{"compound": "TaNiCu", "space_group": "P-6m2", "system": "(11-20) surface, 10.3 Å film", "method": "r²SCAN", "work function [eV]": 4.78}
{"compound": "Ni2AgAl3 (110) surface", "space_group": "P4/mmm, tetragonal", "system": "10.2 Å thick layer", "method": "HSE", "work function [eV]": 4.72}
{"compound": "LaRhAgGa2", "space_group": "P4/nmm", "system": "(100) surface, 8.6 Å film", "method": "r²SCAN+D3(BJ)-ATM+SOC", "work function [eV]": 3.84}
{"compound": "TaVB3 (001) surface", "space_group": "Cmcm, orthorhombic", "system": "9.1 Å thick layer", "method": "r²SCAN+SOC", "work function [eV]": 4.60}
{"compound": "Ta3Nb4Rh", "space_group": "P4/mmm", "system": "(110) surface, 9.2 Å film", "method": "r²SCAN", "work function [eV]": 4.57}
{"compound": "Hf4In2BN (10-10) surface", "space_group": "P-3m1, trigonal", "system": "5.8 Å thick layer", "method": "HISS", "work function [eV]": 4.24}
{"compound": "TiTaZnC", "space_group": "R3m", "system": "(11-20) surface, 7.7 Å film", "method": "GGA-PBEsol", "work function [eV]": 3.34}
{"compound": "YbPtGe (001) surface", "space_group": "Pnma, orthorhombic", "system": "7.4 Å thick layer", "method": "GGA-PBEsol", "work function [eV]": 3.16}